Computed values

We ran PET-OMat, harmonic, on a structure that the potential relaxed and DFT didn't on Ba3Fe2TeO9 (P-3m1) (element: Fe) and found that its one-dimensional root-mean-square displacement of iron at 298 K (MLIP) is 0.079 Å.